Within transition-state theory on ωB97M-V//r2SCAN+rVV10, the reaction O-H* + HfI4 → O-HfI3* + HI on SiOCH model surface of methylated a-SiO2 (2.8 Si-CH3/nm², 1.4 OH/nm²) (at a gas pressure of 10 Pa, in a 1.45 nm² simulation cell) (remark: not checked against measurements; one patch of a glass that a learned potential made; the slab may have a lower form) is found to have an Arrhenius-form activation energy for release of the gaseous product from the surface at 250 °C of 0.34 eV and a base-10 logarithm of the product desorption rate constant in s⁻¹ at 250 °C of 10.6.

The reaction O-H* + Hf(NMe2)4 → O-Hf(NMe2)3* + HNMe2 (Hf(NMe2)4 = tetrakis(dimethylamido)hafnium) at a full inhibitor layer of bis(dimethylamino)dimethylsilane (bound by SiMe2(NMe2)2 + H* → SiC4H12N* + C2H7N; 1.4 per nm²), less one molecule per cell, on Cu2O(100) with 5.6 bridging OH per 100 Å² (model for the native oxide on copper) (at a gas pressure of 10 Pa, in a 1.43 nm² simulation cell) was studied in transition-state theory on r2SCAN+rVV10 (remark: not checked against measurements; the separated products may be too high; with estimated vibrations), where its Arrhenius-form activation energy for release of the gaseous product from the surface at 250 °C equals 0.47 eV, its log10 of the prefactor of desorption of the gaseous product in s⁻¹ at 250 °C equals 16.8 and its base-10 logarithm of the product desorption rate constant in s⁻¹ at 250 °C equals 12.3.

The reaction Ru(CO)3(dmbd·H)* + H2 → RuH(CO)3* + dmbd·H2 on amorphous Ta2O5 with 4.7 OH per nm², carrying the product of O-H* + Ru(dmbd)(CO)3 → O-Ru(CO)3(dmbd·H)* (at a gas pressure of 10 Pa, in a 1.27 nm² simulation cell) was studied in transition-state theory on optB88-vdW//r2SCAN+rVV10 (remark: not checked against measurements; one patch of a glass that a learned potential made; the precursor's own reaction is doubtful; the slab has a lower form), where its Arrhenius-form activation energy for release of the gaseous product from the surface at 250 °C equals 0.90 eV and its base-10 logarithm of the product desorption rate constant in s⁻¹ at 250 °C equals 9.5.

The reaction N-H* + HfCl4 → N-HfCl3* + HCl at a full inhibitor layer of butanal (bound by butanal → C4H8O*; 0.9 per nm²) on non-crystalline Si3N4 with 4.3 surface NH2 and 4.3 surface NH per square nanometer (at a gas pressure of 10 Pa, in a 1.16 nm² simulation cell) was studied in transition-state theory on r2SCAN+rVV10 (remark: not checked against measurements; its edge-sharing tetrahedra may be unusually reactive; one patch of a glass that a learned potential made; the slab has a lower form; with estimated vibrations), where its Arrhenius-form activation energy for release of the gaseous product from the surface at 250 °C equals 0.38 eV, its log10 of the prefactor of desorption of the gaseous product in s⁻¹ at 250 °C equals 15.8 and its base-10 logarithm of the product desorption rate constant in s⁻¹ at 250 °C equals 12.1.

Within transition-state theory on rev-vdW-DF2//r2SCAN+rVV10, the reaction C3H10NSi* + H2 → C3H11NSi + H* at a full inhibitor layer of hexamethyldisilazane (bound by SiMe3(NHSiMe3) → SiC3H10N* + SiC3H9*; 1.3 per nm²) on bare Mo(110) (1.54 nm² cell, gas at 10 Pa) (remark: r2SCAN+rVV10 missed its lab check on layers' densities and losses) is found to have an Arrhenius-form activation energy for release of the gaseous product from the surface at 250 °C of 1.07 eV and a base-10 logarithm of the product desorption rate constant in s⁻¹ at 250 °C of 7.7.

The reaction OH* + aniline → NHPh* + H2O on m-HfO2(-111) with surface hydroxyls present as bridging OH (2.3 nm⁻²) and terminal OH (2.3 nm⁻²) (at a gas pressure of 10 Pa, in a 1.31 nm² simulation cell) was studied in transition-state theory on rev-vdW-DF2//r2SCAN+rVV10 (remark: not checked against measurements; with estimated vibrations), where its Arrhenius-form activation energy for release of the gaseous product from the surface at 250 °C equals 0.92 eV and its base-10 logarithm of the product desorption rate constant in s⁻¹ at 250 °C equals 7.7.

The reaction O-H* + Si(nPr)(OMe)3 → O-Si(nPr)(OMe)2* + MeOH (Si(nPr)(OMe)3 = trimethoxy(propyl)silane) on hydroxylated m-ZrO2(-111) with 4.5 bridging OH/nm² (at a gas pressure of 10 Pa, in a 1.33 nm² simulation cell) was studied in transition-state theory on HSE06-D3(BJ)//r2SCAN+rVV10 (remark: not checked against measurements), where its Arrhenius-form activation energy for release of the gaseous product from the surface at 250 °C equals 0.81 eV and its base-10 logarithm of the product desorption rate constant in s⁻¹ at 250 °C equals 9.0.

Within transition-state theory on optB88-vdW//r2SCAN+rVV10, the reaction Si-H* + HfCl4 → Si-Cl* + HfHCl3 on Si(100)-(2×1) with H-Si-Si-H surface dimers (one H per dimer atom) (at a gas pressure of 10 Pa, in a 1.18 nm² simulation cell) (remark: not checked against measurements) is found to have an Arrhenius-form activation energy for release of the gaseous product from the surface at 250 °C of 0.58 eV and a base-10 logarithm of the product desorption rate constant in s⁻¹ at 250 °C of 11.8.

The reaction OH* + BuSH → SBu* + H2O (BuSH = butanethiol) on (0001)-oriented hexagonal La2O3 with a hydroxyl-terminated surface carrying 10.0 OH sites per nm² (at a gas pressure of 10 Pa, in a 1.20 nm² simulation cell) was studied in transition-state theory on rev-vdW-DF2//r2SCAN+rVV10 (remark: not checked against measurements; an upper limit; the slab has a lower form; the surface has many forms, and lower ones may exist), where its Arrhenius-form activation energy for release of the gaseous product from the surface at 250 °C equals 0.68 eV and its base-10 logarithm of the product desorption rate constant in s⁻¹ at 250 °C equals 9.8.

The reaction [C4H10O3P]* + Mo(cht)(CO)3 → [C4H10O3P]Mo(cht)(CO)2* + CO (Mo(cht)(CO)3 = tricarbonyl(cycloheptatriene)molybdenum) at a full inhibitor layer of butylphosphonic acid (bound by BuPO3H2 + OH* → PC4H10O3* + H2O; 5.4 per nm²), less one molecule per cell, on amorphous Al2O3 surface with an OH density of 7.2 nm⁻² (at a gas pressure of 10 Pa, in a 1.11 nm² simulation cell) was studied in transition-state theory on optB88-vdW//r2SCAN+rVV10 (remark: not checked against measurements; one patch of a glass that a learned potential made; the reference layer relaxed to a lower form; the separated products may be too high; the slab has a lower form; with estimated vibrations), where its Arrhenius-form activation energy for release of the gaseous product from the surface at 250 °C equals 0.48 eV and its base-10 logarithm of the product desorption rate constant in s⁻¹ at 250 °C equals 11.3.

Within transition-state theory on optB88-vdW//r2SCAN+rVV10, the reaction CH3S* + H2 → MeSH + H* at a full inhibitor layer of methanethiol (bound by MeSH → CH3S* + ½ H2; 6.1 per nm²) on bare Cu(111) surface (at a gas pressure of 10 Pa, in a 1.48 nm² simulation cell) (remark: r2SCAN+rVV10 missed its lab check on layers' densities and losses) is found to have an Arrhenius-form activation energy for release of the gaseous product from the surface at 250 °C of 0.52 eV and a base-10 logarithm of the product desorption rate constant in s⁻¹ at 250 °C of 11.3.

Within transition-state theory on ωB97M-V//r2SCAN+rVV10, the reaction Mo(CO)6 → Mo(CO)5* + CO on 4H-SiC(0001), with one H on each top Si atom (0.98 nm² cell, gas at 10 Pa) (remark: not checked against measurements; on the hexagonally stacked one of this polytype's two terraces) is found to have an Arrhenius-form activation energy for release of the gaseous product from the surface at 250 °C of 0.08 eV and a base-10 logarithm of the product desorption rate constant in s⁻¹ at 250 °C of 12.8.

Within transition-state theory on rev-vdW-DF2//r2SCAN+rVV10, the reaction O-H* + MoCl5 → O-MoCl4* + HCl at a full inhibitor layer of (dimethylamino)trimethylsilane (bound by SiMe3(NMe2) + H* → SiC3H9* + C2H7N; 2.7 per nm²), less one molecule per cell, on amorphous WO3, OH coverage 4.1 nm⁻² (native WOx model) (at a gas pressure of 10 Pa, in a 1.46 nm² simulation cell) (remark: not checked against measurements; a product has no bond to the surface, and might desorb; a surface atom is drawn up, over an unknown barrier; may be too low, as electrons probably enter the slab's coarsely sampled conduction band; one patch of a glass that a learned potential made; with estimated vibrations) is found to have an Arrhenius-form activation energy for release of the gaseous product from the surface at 400 °C of 0.21 eV and a base-10 logarithm of the product desorption rate constant in s⁻¹ at 400 °C of 13.1.

Within transition-state theory on optB88-vdW//r2SCAN+rVV10, the reaction [C2H5O]* + MoO2Cl2 → Cl* + [C2H5O]MoO2Cl at a full inhibitor layer of ethanol (bound by EtOH → C2H5O* + ½ H2; 5.7 per nm²) on bare Ru(0001) surface (at a gas pressure of 10 Pa, in a 1.57 nm² simulation cell) (remark: not checked against measurements; with estimated vibrations) is found to have an Arrhenius-form activation energy for release of the gaseous product from the surface at 400 °C of 0.96 eV and a base-10 logarithm of the product desorption rate constant in s⁻¹ at 400 °C of 11.4.

The reaction O-H* + Hf(NMe2)4 → O-Hf(NMe2)3* + HNMe2 (Hf(NMe2)4 = tetrakis(dimethylamido)hafnium) at a full inhibitor layer of (dimethylamino)trimethylsilane (bound by SiMe3(NMe2) + H* → SiC3H9* + C2H7N; 2.5 per nm²) on disordered RuO2 layer on Ru(0001), with 3.8 OH per nm² (a model of ruthenium's native oxide) (1.57 nm² cell, gas at 10 Pa) was studied in transition-state theory on r2SCAN+rVV10 (remark: not checked against measurements; a surface atom is drawn up, over an unknown barrier; one patch of a glass that a learned potential made; the separated products may be too high; with estimated vibrations), where its Arrhenius-form activation energy for release of the gaseous product from the surface at 250 °C equals 0.68 eV, its log10 of the prefactor of desorption of the gaseous product in s⁻¹ at 250 °C equals 18.7 and its base-10 logarithm of the product desorption rate constant in s⁻¹ at 250 °C equals 12.1.

Within transition-state theory on r2SCAN+rVV10, the reaction O-H* + Ru(EtCp)2 → O-Ru(EtCp)* + EtCpH (Ru(EtCp)2 = bis(ethylcyclopentadienyl)ruthenium) at a full inhibitor layer of ethanol (bound by EtOH + OH* → C2H5O* + H2O; 4.1 per nm²), less one molecule per cell, on amorphous TiO2 surface with an OH density of 4.1 nm⁻² (at a gas pressure of 10 Pa, in a 1.46 nm² simulation cell) (remark: not checked against measurements; one patch of a glass that a learned potential made; the separated products may be too high; with estimated vibrations) is found to have an Arrhenius-form activation energy for release of the gaseous product from the surface at 250 °C of 1.38 eV, a log10 of the prefactor of desorption of the gaseous product in s⁻¹ at 250 °C of 18.3 and a base-10 logarithm of the product desorption rate constant in s⁻¹ at 250 °C of 5.0.

The reaction O-H* + HfCpCl3 → O-Hf(C5H5)Cl2* + HCl (HfCpCl3 = trichloro(cyclopentadienyl)hafnium) on H/O/TiN(111) with a full O layer on the next-layer N sites and an H:O ratio of 1:3, H sitting on O (at a gas pressure of 10 Pa, in a 0.93 nm² simulation cell) was studied in transition-state theory on r2SCAN+rVV10 (remark: not checked against measurements; other bonds change too), where its Arrhenius-form activation energy for release of the gaseous product from the surface at 250 °C equals 0.31 eV, its log10 of the prefactor of desorption of the gaseous product in s⁻¹ at 250 °C equals 14.8 and its base-10 logarithm of the product desorption rate constant in s⁻¹ at 250 °C equals 11.8.